First-principles data

LAK with a full core hole on r²SCAN geometries predicts that the O atom (of those within 4 Å) whose 1s level changes most at an O vacancy (charge +2) in amorphous InGaZnO₄ (remark: such values missed their lab check; a learned potential made the glass; some sites include a lasting rearrangement of the glass) has a centroid of the O K-edge X-ray absorption spectrum from 528 to 548 eV, broadened by 1 eV, aligned to the experimental peak of ZnO and averaged over the 7 O sites coordinated by 1 In and 2 Ga of 538.55 eV, a normalized first moment of the O K-edge absorption spectrum over 528–548 eV (1 eV broadening, calibrated to the measured ZnO peak, 8-site average for O bound to 1 In, 1 Ga and 1 Zn) of 538.51 eV, a normalized first moment of the O K-edge absorption spectrum over 528–548 eV (1 eV broadening, calibrated to the measured ZnO peak, 11-site average for O bound to 1 In, 1 Ga and 2 Zn) of 538.33 eV, an average defect-induced shift in the oxygen K-edge absorption onset over 71 sites, each referenced to the same atom without the defect of -0.09 eV and a displacement of the oxygen K-edge absorption threshold energy from the same atom's defect-free value, minimum over 71 sites of -0.96 eV.